Relaxed structures from a DFT study of interstitial Zn at the Ga core of the 30° Shockley partial in GaSb (F-43m)

They can include metastable forms and reference structures, such as a clean host or a free molecule. Learned potentials proposed many of the starting structures, and made any amorphous part.

The defect in the dipole's cell (Ga288Sb288Zn, charge +2), relaxed in r2SCAN:
577
Lattice="23.1983 -21.2788 1.0439 21.9976 21.2788 -0.9209 0 0 17.3492" pbc="T T T"
Sb 13.512 10.183 -0.392
Ga 16.036 11.058 -0.252
Ga 31.076 11.062 -0.317
Sb 18.6 6.64 -0.203
Sb 26.126 6.627 -0.172
Ga 21.109 7.514 -0.17
Ga 28.621 7.508 -0.23
Sb 21.081 10.171 -0.185
Sb 28.589 10.159 -0.235
Ga 23.587 11.049 -0.181
Sb 16.062 13.725 -0.216
Ga 18.584 14.599 -0.153
Ga 26.089 14.59 -0.174
Ga 18.667 3.985 -0.13
Sb 23.589 13.707 -0.142
Sb 26.119 17.248 -0.092
Sb 18.651 17.259 -0.053
Ga 23.828 0.434 0.047
Ga 21.172 18.158 -0.036
Sb 14.015 -0.48 0.147
Ga 16.458 0.452 0.056
Ga 14.035 -3.143 0.302
Ga 29.06 -3.097 0.258
Sb 34.219 -3.894 0.423
Ga 11.609 -6.826 0.499
Ga 34.204 -6.576 0.531
Sb 11.625 -4.212 0.504
Sb 9.078 -7.583 0.634
Ga 6.607 -3.127 0.765
Ga 36.756 -3.048 0.91
Sb 6.653 -0.449 0.929
Ga 4.218 0.486 1.044
Sb 44.595 -0.455 1.182
Ga 42.11 0.431 1.29
Sb 4.566 3.126 1.303
Sb 37.015 -0.446 1.433
Ga 7.121 3.994 1.37
Sb 7.179 6.655 1.476
Ga 37.351 4.066 1.642
Sb 37.359 6.702 1.66
Ga 9.715 7.503 1.689
Ga 12.253 11.098 1.75
Sb 12.357 3.047 1.827
Sb 34.852 3.236 1.789
Ga 32.363 7.563 1.801
Sb 32.342 10.203 1.826
Ga 14.863 3.978 1.945
Sb 14.807 6.638 1.858
Sb 29.885 6.641 1.931
Sb 17.306 10.179 1.928
Ga 27.337 11.039 1.943
Sb 10.366 -0.673 2.001
Ga 29.939 3.987 1.988
Sb 22.369 6.629 2.007
Ga 17.324 7.519 1.95
Ga 24.87 7.507 1.997
Sb 24.838 10.162 1.984
Ga 19.821 11.055 1.98
Sb 19.836 13.716 2.019
Sb 27.329 13.691 1.976
Ga 22.345 14.6 2.035
Sb 32.508 -0.452 2.082
Sb 19.938 3.094 2.062
Sb 27.457 3.091 2.058
Ga 22.439 3.973 2.072
Sb 22.399 17.259 2.127
Ga 24.905 18.155 2.102
Sb 25.127 -0.452 2.209
Ga 20.093 0.444 2.239
Ga 27.618 0.437 2.164
Ga 22.755 -17.265 2.349
Sb 17.606 -0.447 2.285
Ga 12.733 0.441 2.26
Sb 20.257 -18.172 2.4
Sb 22.835 -14.609 2.436
Ga 25.345 -13.723 2.441
Ga 22.833 -6.639 2.44
Sb 22.769 -3.984 2.369
Ga 17.753 -3.102 2.394
Ga 25.272 -3.105 2.372
Ga 34.831 0.682 2.424
Ga 17.854 -13.704 2.5
Sb 17.857 -11.054 2.524
Sb 25.37 -11.064 2.474
Ga 20.355 -10.174 2.476
Ga 27.884 -10.186 2.518
Sb 20.331 -7.519 2.457
Sb 27.875 -7.526 2.491
Ga 15.314 -6.661 2.536
Sb 15.271 -4.006 2.48
Sb 30.346 -3.983 2.47
Ga 32.857 -3.069 2.518
Ga 30.391 -6.644 2.572
Ga 10.335 -3.261 2.61
Sb 32.939 -11.096 2.682
Ga 12.85 -10.219 2.662
Sb 12.834 -7.577 2.692
Sb 35.475 -7.501 2.735
Ga 7.824 -6.713 2.819
Sb 7.84 -4.069 2.879
Ga 38.001 -6.634 2.984
Ga 8.112 0.458 2.99
Sb 38.054 -3.97 3.078
Ga 40.608 -3.098 3.159
Sb 3.053 -0.455 3.214
Ga 0.58 0.457 3.285
Sb 40.825 -0.454 3.41
Zn 38.385 0.428 3.543
Sb 8.43 3.073 3.524
Sb 38.541 3.07 3.752
Ga 10.997 3.888 3.919
Ga 33.616 4.152 3.944
Sb 10.992 6.578 3.89
Ga 36.121 7.56 3.851
Sb 13.513 10.182 3.946
Sb 33.601 6.766 3.98
Ga 13.511 7.503 4
Ga 31.091 11.059 4.016
Sb 31.195 3.107 4.147
Sb 18.593 6.633 4.135
Ga 28.63 7.52 4.105
Sb 21.082 10.17 4.15
Sb 28.595 10.171 4.102
Ga 16.034 11.062 4.084
Sb 16.056 13.731 4.116
Ga 31.28 0.436 4.248
Sb 16.147 3.093 4.157
Ga 18.661 3.976 4.211
Ga 26.2 3.974 4.222
Sb 26.136 6.629 4.163
Ga 21.104 7.511 4.167
Ga 23.588 11.052 4.156
Sb 23.6 13.712 4.191
Ga 18.578 14.6 4.189
Ga 26.104 14.597 4.161
Sb 26.156 17.258 4.24
Sb 23.709 3.09 4.251
Sb 18.637 17.26 4.284
Ga 21.154 18.156 4.307
Sb 28.815 -0.455 4.386
Sb 21.389 -0.448 4.393
Ga 16.29 0.447 4.425
Ga 23.874 0.438 4.368
Sb 23.997 -18.158 4.511
Ga 26.518 -17.257 4.522
Ga 21.508 -3.102 4.528
Sb 13.79 -0.474 4.541
Ga 18.998 -17.256 4.573
Sb 26.596 -14.601 4.614
Ga 21.588 -13.715 4.61
Sb 21.605 -11.058 4.643
Ga 24.11 -10.178 4.639
Sb 24.091 -7.521 4.619
Ga 19.077 -6.645 4.627
Ga 26.602 -6.647 4.646
Sb 19.017 -3.99 4.56
Sb 26.543 -3.99 4.565
Ga 14.008 -3.124 4.643
Ga 29.052 -3.102 4.605
Sb 19.092 -14.603 4.653
Ga 29.119 -13.722 4.678
Sb 29.155 -11.058 4.701
Ga 16.607 -10.183 4.704
Sb 16.583 -7.532 4.691
Sb 14.12 -11.085 4.798
Ga 31.68 -10.179 4.824
Sb 31.693 -7.502 4.767
Ga 11.546 -6.65 4.845
Sb 34.237 -3.884 4.762
Ga 34.213 -6.571 4.864
Sb 11.521 -3.98 4.857
Ga 34.885 0.724 4.92
Sb 9.07 -7.572 4.972
Ga 6.668 -3.141 5.095
Sb 6.917 -0.474 5.205
Ga 36.79 -3.059 5.26
Ga 4.418 0.458 5.333
Sb 44.516 -0.456 5.551
Ga 42.032 0.443 5.601
Sb 4.594 3.115 5.628
Sb 37.141 -0.439 5.733
Ga 7.136 3.986 5.688
Sb 7.19 6.65 5.801
Ga 37.369 4.071 5.903
Sb 37.362 6.704 6.008
Ga 9.722 7.503 6.019
Sb 34.878 3.212 6.073
Ga 12.254 11.1 6.086
Sb 12.318 3.029 6.184
Sb 14.794 6.622 6.2
Ga 32.352 7.574 6.174
Sb 32.34 10.211 6.179
Ga 14.843 3.955 6.29
Ga 29.932 3.99 6.306
Sb 22.371 6.629 6.341
Sb 29.877 6.643 6.271
Ga 17.315 7.508 6.287
Ga 24.872 7.506 6.33
Sb 17.303 10.171 6.261
Sb 24.837 10.161 6.32
Ga 19.819 11.048 6.315
Ga 27.336 11.035 6.282
Sb 27.323 13.686 6.32
Sb 32.713 -0.376 6.399
Sb 19.943 3.095 6.397
Sb 27.451 3.091 6.4
Ga 22.443 3.974 6.408
Sb 19.841 13.71 6.35
Ga 22.35 14.597 6.367
Ga 24.916 18.16 6.425
Ga 20.12 0.444 6.535
Ga 27.573 0.438 6.541
Sb 22.41 17.257 6.452
Sb 17.64 -0.452 6.556
Sb 25.094 -0.455 6.57
Sb 20.243 -18.169 6.721
Ga 22.748 -17.262 6.687
Sb 22.765 -3.986 6.712
Ga 17.755 -3.106 6.718
Ga 25.267 -3.108 6.714
Sb 22.83 -14.606 6.773
Ga 17.858 -13.704 6.833
Ga 25.34 -13.713 6.781
Sb 25.372 -11.055 6.811
Ga 20.355 -10.174 6.817
Sb 20.327 -7.52 6.802
Sb 27.888 -7.512 6.829
Ga 22.829 -6.642 6.782
Sb 15.274 -4.01 6.8
Sb 30.375 -3.953 6.807
Ga 12.567 0.425 6.76
Sb 17.857 -11.054 6.867
Ga 27.889 -10.175 6.859
Ga 15.32 -6.665 6.861
Ga 30.408 -6.622 6.908
Ga 32.895 -3.026 6.854
Sb 32.942 -11.096 7.018
Ga 12.85 -10.223 6.964
Sb 12.837 -7.582 6.957
Sb 35.472 -7.498 7.075
Ga 10.305 -3.256 7.135
Ga 7.817 -6.722 7.165
Ga 38.003 -6.651 7.327
Sb 7.816 -4.083 7.254
Sb 38.048 -3.985 7.433
Ga 40.592 -3.12 7.508
Sb 3.11 -0.448 7.476
Ga 7.938 0.484 7.493
Ga 0.633 0.461 7.561
Sb 10.289 -0.664 7.747
Sb 40.795 -0.458 7.785
Ga 35.109 0.73 7.814
Sb 8.392 3.095 7.881
Ga 38.31 0.459 7.995
Sb 38.501 3.132 8.09
Sb 10.982 6.585 8.231
Ga 36.115 7.575 8.192
Ga 10.975 3.899 8.269
Ga 33.625 4.041 8.312
Sb 33.624 6.69 8.307
Ga 13.505 7.504 8.338
Sb 13.513 10.182 8.281
Ga 28.62 7.507 8.448
Sb 28.589 10.159 8.441
Ga 16.039 11.053 8.419
Ga 31.074 11.064 8.356
Sb 16.165 3.09 8.492
Sb 31.17 3.117 8.482
Ga 18.668 3.985 8.544
Sb 18.6 6.64 8.47
Sb 26.125 6.627 8.503
Ga 21.109 7.514 8.503
Sb 21.081 10.171 8.488
Ga 23.587 11.049 8.493
Sb 16.068 13.718 8.451
Sb 23.589 13.708 8.531
Ga 18.59 14.594 8.521
Ga 26.089 14.591 8.5
Ga 31.361 0.471 8.561
Sb 23.703 3.088 8.591
Ga 26.197 3.974 8.564
Sb 26.118 17.248 8.582
Sb 18.659 17.255 8.616
Ga 21.179 18.156 8.638
Sb 28.882 -0.453 8.692
Sb 21.337 -0.447 8.743
Ga 23.828 0.434 8.721
Ga 16.458 0.452 8.73
Sb 24.009 -18.156 8.838
Ga 26.53 -17.258 8.846
Sb 14.015 -0.48 8.821
Ga 19.016 -17.278 8.911
Sb 26.602 -14.602 8.942
Ga 21.581 -13.725 8.949
Sb 19.002 -3.985 8.9
Sb 26.55 -3.987 8.9
Ga 21.496 -3.101 8.867
Ga 29.061 -3.102 8.94
Sb 19.079 -14.617 8.991
Ga 29.128 -13.73 9.008
Sb 21.604 -11.066 8.98
Sb 29.159 -11.063 9.036
Ga 16.597 -10.182 9.043
Ga 24.11 -10.181 8.977
Sb 16.567 -7.529 9.032
Sb 24.096 -7.523 8.956
Ga 19.063 -6.641 8.967
Ga 26.607 -6.645 8.981
Ga 14.035 -3.143 8.977
Sb 14.097 -11.057 9.139
Sb 31.693 -7.5 9.106
Sb 34.232 -3.877 9.111
Ga 31.682 -10.179 9.159
Ga 11.608 -6.826 9.174
Ga 34.213 -6.567 9.205
Sb 11.625 -4.212 9.179
Sb 9.077 -7.582 9.308
Ga 6.607 -3.127 9.439
Ga 36.783 -3.058 9.605
Sb 6.651 -0.449 9.602
Ga 4.217 0.486 9.717
Sb 44.6 -0.455 9.854
Ga 42.123 0.447 9.925
Sb 4.566 3.126 9.976
Ga 7.122 3.994 10.044
Sb 36.996 -0.422 10.169
Sb 7.179 6.655 10.151
Ga 37.324 4.049 10.3
Sb 37.357 6.689 10.342
Ga 9.716 7.503 10.363
Ga 12.254 11.097 10.424
Sb 12.357 3.047 10.502
Sb 34.843 3.194 10.489
Sb 14.807 6.637 10.532
Ga 32.355 7.57 10.48
Sb 32.34 10.208 10.5
Ga 14.862 3.978 10.619
Sb 29.883 6.637 10.607
Ga 17.324 7.517 10.624
Sb 17.307 10.177 10.602
Ga 27.336 11.04 10.618
Sb 10.365 -0.672 10.675
Sb 19.937 3.095 10.737
Sb 27.457 3.091 10.736
Ga 22.439 3.973 10.747
Ga 29.942 3.982 10.68
Sb 22.368 6.629 10.682
Ga 24.869 7.507 10.672
Sb 24.837 10.162 10.659
Ga 19.821 11.054 10.655
Sb 19.838 13.714 10.695
Sb 27.328 13.692 10.65
Ga 22.347 14.598 10.71
Sb 32.545 -0.437 10.786
Ga 27.609 0.437 10.848
Sb 22.401 17.257 10.803
Ga 24.907 18.155 10.777
Sb 25.12 -0.453 10.884
Ga 12.733 0.44 10.934
Ga 20.092 0.445 10.912
Ga 22.765 -17.264 11.02
Sb 22.767 -3.985 11.043
Ga 25.27 -3.107 11.048
Sb 17.605 -0.447 10.96
Sb 20.262 -18.167 11.061
Sb 22.835 -14.609 11.108
Ga 25.346 -13.723 11.115
Sb 25.37 -11.064 11.148
Sb 20.329 -7.522 11.132
Ga 22.831 -6.641 11.115
Sb 30.352 -3.98 11.15
Ga 17.752 -3.101 11.069
Ga 17.852 -13.712 11.173
Sb 17.855 -11.061 11.199
Ga 20.353 -10.177 11.15
Ga 27.885 -10.185 11.193
Sb 27.878 -7.525 11.166
Ga 15.314 -6.66 11.212
Ga 30.394 -6.64 11.248
Sb 15.271 -4.005 11.155
Ga 32.862 -3.056 11.204
Ga 12.849 -10.217 11.34
Ga 10.335 -3.261 11.285
Sb 32.94 -11.096 11.357
Sb 12.833 -7.576 11.368
Sb 35.477 -7.501 11.411
Ga 34.839 0.687 11.396
Ga 7.823 -6.712 11.493
Sb 7.839 -4.069 11.554
Ga 38.01 -6.661 11.655
Ga 8.11 0.457 11.664
Sb 38.069 -3.998 11.753
Ga 40.616 -3.131 11.838
Sb 3.054 -0.455 11.888
Ga 0.582 0.459 11.959
Sb 40.917 -0.478 12.091
Sb 8.429 3.072 12.199
Ga 38.461 0.398 12.262
Sb 38.543 3.089 12.423
Ga 36.115 7.556 12.528
Ga 10.996 3.887 12.594
Sb 10.992 6.577 12.564
Sb 13.514 10.18 12.62
Ga 33.628 4.157 12.653
Sb 33.594 6.767 12.65
Ga 13.511 7.501 12.675
Ga 31.089 11.061 12.692
Sb 16.146 3.093 12.832
Sb 31.207 3.088 12.828
Sb 18.593 6.634 12.811
Sb 26.135 6.629 12.838
Ga 21.104 7.511 12.843
Ga 28.629 7.52 12.781
Sb 21.081 10.17 12.826
Sb 28.594 10.171 12.776
Ga 16.036 11.057 12.759
Ga 23.588 11.052 12.831
Sb 16.059 13.723 12.795
Ga 26.104 14.597 12.836
Sb 23.707 3.09 12.926
Ga 18.66 3.976 12.886
Ga 26.199 3.974 12.9
Sb 23.6 13.712 12.868
Ga 18.581 14.596 12.867
Sb 26.155 17.258 12.916
Ga 23.869 0.438 13.043
Ga 31.285 0.407 12.964
Sb 18.64 17.256 12.972
Ga 21.158 18.153 12.985
Sb 28.81 -0.456 13.058
Sb 21.385 -0.448 13.067
Ga 16.29 0.448 13.1
Sb 23.999 -18.157 13.186
Ga 19.026 -17.271 13.249
Ga 26.52 -17.257 13.196
Sb 19.016 -3.991 13.235
Sb 26.541 -3.993 13.239
Ga 21.507 -3.102 13.202
Sb 13.789 -0.474 13.216
Sb 19.088 -14.613 13.327
Sb 26.596 -14.6 13.289
Ga 21.587 -13.723 13.285
Sb 21.602 -11.064 13.317
Ga 24.108 -10.182 13.313
Sb 24.089 -7.524 13.293
Ga 26.6 -6.65 13.32
Ga 19.076 -6.645 13.302
Ga 14.008 -3.123 13.318
Ga 29.048 -3.101 13.28
Ga 29.12 -13.721 13.353
Sb 29.157 -11.057 13.376
Ga 16.607 -10.184 13.378
Sb 16.583 -7.533 13.365
Sb 31.697 -7.501 13.442
Sb 34.247 -3.881 13.439
Sb 14.12 -11.088 13.473
Ga 31.682 -10.178 13.498
Ga 11.545 -6.647 13.52
Ga 34.218 -6.568 13.541
Sb 11.52 -3.978 13.532
Sb 9.069 -7.571 13.646
Ga 6.667 -3.141 13.771
Ga 36.816 -3.085 13.922
Sb 6.917 -0.475 13.88
Ga 34.895 0.696 13.902
Ga 4.418 0.457 14.008
Sb 44.528 -0.458 14.231
Ga 42.053 0.447 14.327
Sb 4.593 3.115 14.304
Sb 37.184 -0.471 14.402
Ga 7.136 3.985 14.363
Sb 7.19 6.649 14.476
Ga 37.351 4.059 14.607
Sb 37.368 6.697 14.676
Ga 9.721 7.501 14.694
Sb 34.877 3.203 14.751
Ga 32.352 7.576 14.848
Ga 12.253 11.098 14.76
Sb 12.318 3.029 14.859
Sb 14.794 6.622 14.875
Sb 29.878 6.642 14.943
Sb 17.303 10.172 14.939
Sb 32.339 10.212 14.852
Ga 14.843 3.955 14.965
Ga 29.937 3.986 14.975
Sb 22.371 6.629 15.017
Ga 17.314 7.509 14.964
Ga 24.872 7.506 15.005
Sb 24.837 10.16 14.996
Ga 19.819 11.047 14.991
Ga 27.335 11.035 14.956
Sb 19.84 13.708 15.03
Sb 27.323 13.686 14.995
Ga 22.35 14.597 15.043
Sb 32.731 -0.39 15.079
Sb 19.943 3.095 15.072
Sb 27.453 3.091 15.074
Ga 22.442 3.974 15.083
Sb 22.41 17.256 15.132
Ga 24.916 18.16 15.102
Sb 17.64 -0.452 15.231
Sb 25.089 -0.455 15.243
Ga 20.119 0.444 15.211
Ga 27.566 0.436 15.211
Sb 20.252 -18.165 15.408
Ga 22.757 -17.262 15.365
Sb 22.83 -14.605 15.449
Sb 22.764 -3.987 15.386
Ga 17.755 -3.106 15.392
Ga 25.265 -3.108 15.387
Ga 12.567 0.425 15.435
Ga 17.86 -13.706 15.51
Ga 25.34 -13.714 15.456
Sb 17.858 -11.056 15.541
Sb 25.371 -11.056 15.486
Ga 20.355 -10.175 15.491
Ga 27.888 -10.177 15.533
Sb 20.327 -7.521 15.476
Sb 27.885 -7.516 15.502
Ga 15.32 -6.664 15.535
Ga 22.829 -6.642 15.456
Sb 15.274 -4.01 15.474
Sb 30.371 -3.96 15.478
Ga 32.885 -3.026 15.523
Ga 12.849 -10.221 15.637
Sb 12.837 -7.581 15.63
Ga 30.404 -6.626 15.581
Sb 32.941 -11.098 15.692
Sb 35.47 -7.503 15.751
Ga 7.817 -6.723 15.84
Ga 10.305 -3.256 15.81
Sb 7.816 -4.083 15.929
Ga 38.001 -6.657 16.003
Sb 38.047 -3.996 16.112
Ga 40.586 -3.109 16.189
Sb 3.113 -0.449 16.153
Ga 0.637 0.46 16.246
Ga 7.938 0.484 16.168
Sb 10.289 -0.664 16.422
Sb 40.779 -0.447 16.481
Ga 38.281 0.465 16.647
Sb 8.391 3.095 16.556
Sb 38.513 3.129 16.775
Ga 10.975 3.9 16.944
Sb 10.981 6.585 16.906
Ga 36.112 7.572 16.859
Ga 33.64 4.031 16.954
Sb 33.623 6.681 16.975
Ga 13.505 7.504 17.013
Ga 31.374 0.475 17.2
Sb 16.165 3.09 17.167
Sb 31.179 3.122 17.151
Ga 26.196 3.973 17.236
Sb 23.704 3.088 17.265
Sb 21.337 -0.447 17.418
Sb 28.89 -0.447 17.353
Sb 24.009 -18.157 17.517
Ga 26.529 -17.26 17.522
Ga 21.496 -3.101 17.541
Ga 19.019 -17.276 17.598
Sb 26.601 -14.603 17.617
Ga 21.582 -13.723 17.626
Sb 24.096 -7.522 17.63
Ga 19.063 -6.641 17.641
Sb 19.002 -3.985 17.575
Sb 26.55 -3.985 17.573
Sb 19.083 -14.615 17.669
Ga 29.126 -13.733 17.683
Sb 21.605 -11.064 17.655
Sb 29.156 -11.067 17.711
Ga 16.596 -10.182 17.716
Ga 24.111 -10.18 17.652
Sb 16.567 -7.53 17.706
Ga 26.607 -6.643 17.655
Sb 14.097 -11.059 17.808
Ga 31.679 -10.184 17.834
Sb 31.687 -7.508 17.779
